Computed values

When Ge3Si3N8 in Pm is calculated with PBEsol+D3(BJ), the calculated width of the largest electronic gap close to E_F is 3.060 eV and the calculated gap between the highest occupied and lowest unoccupied levels is 3.060 eV. We ran DFT-PBEsol on the (0001) surface of K3P in P6_3/mmc (15.2 Å slab) and found that its IP is 2.11 eV. When a (10-10) film of CrPdSb2 (thickness ≈ 7 Å, Si substituted for the outermost Sb) is calculated with AM05, the net magnetic moment μ is 0.80 μB per atom. We ran DFT-PBEsol on Ba4Rb3CsI12 in Pm and found that its conduction-band effective mass is 0.96 m0. We ran DFT-PBEsol on a Zn-for-In substitution (site 2 of 2) in In2BAlN4 in I-4 (site fraction 1/10) (remark: doubtful: the moment doesn't fit the electron count, so bands are partly filled on this k-mesh) and found that its net spin magnetic moment per cell is 0.829 Bohr magnetons and its maximum local spin moment is 0.076 Bohr magnetons. We ran DFT-PBE on NiRuHf2 in Fm-3m and found that its elastic tensor component C44 is 66.87 GPa, its polycrystalline Poisson's ratio ν (Hill average) is 0.366, its polycrystalline P-wave velocity is 4.326 km/s, its speed of sound (shear waves, polycrystal) is 1.987 km/s, its θ_D from elastic constants is 260.5 K and its elastic tensor component C13 is 147.3 GPa. We ran DFT-r2SCAN on the neutral W vacancy (site 2 of 3) in WSiC2 in P3m1 (calculated in a cell of 48 atoms) and found that its density of electronic states g(E) within roughly 0.4 eV on either side of the Fermi level is 0.330 states/eV per atom. When the (110) surface of AlRu2Ta in P4/mmm (6.6 Å slab) is calculated with DFT-PBEsol (remark: doubtful: it includes the strain energy of another functional's geometry), the E_surf is 2.79 J/m2.